orthorhombic beryllium chromite [Pnma] by r2SCAN+U shifted to the HSE06 gap → refractive index along the a axis at 589 nm 2.11, refractive index n along [010] at λ = 589 nm 2.13, c-axis refractive index at 589 nm 2.09